DFT results

When a hydroxyl's O at interstitial H (charge +1) in amorphous Ga2O3 is calculated with LAK with a full core hole on r2SCAN geometries (remark: such values missed their lab check; a learned potential made the glass; some sites include a lasting rearrangement of the glass), the 31-site average of the O K-edge NEXAFS centroid shift with respect to the same atom in the defect-free cell is 0.88 eV, the defect-induced shift of the O K-edge XAS centroid for the same atom (lowest of 31 sites) is 0.26 eV, the O K-edge absorption centroid shift relative to the same atom without the defect, maximum over 31 sites is 1.32 eV, the 1σ spread in the O K-edge centroid shift across 31 sites is 0.29 eV, the mean O K-edge center-of-mass shift with respect to the defect-free structure at the same site, 26 sites bonded to 2 Ga is 0.93 eV and the mean O K-edge center-of-mass shift with respect to the defect-free structure at the same site, 5 sites bonded to 3 Ga is 0.65 eV.
We ran r2SCAN with a full core hole on the O atom (of those within 4 Å) whose 1s level changes most at an O vacancy (charge +2) in InGaZnO4 quenched into the amorphous state at 3 K ps⁻¹ (remark: such values missed their lab check; a learned potential made the glass; some sites aren't minima in HSE06; some sites include a lasting rearrangement of the glass) and found that its mean O K-edge center-of-mass shift with respect to the defect-free structure at the same site, 3 sites bonded to 3 In is -0.08 eV, its O K-edge XAS centroid shift versus the same atom in the defect-free cell, averaged over 3 sites with 1 In, 2 Ga and 1 Zn neighbours is 0.03 eV, its O K-edge XAS centroid shift versus the same atom in the defect-free cell, averaged over 4 sites with 1 In, 1 Ga and 1 Zn neighbours is 0.04 eV and its O K-edge XAS centroid shift versus the same atom in the defect-free cell, averaged over 4 sites with 1 In, 1 Ga and 2 Zn neighbours is -0.21 eV.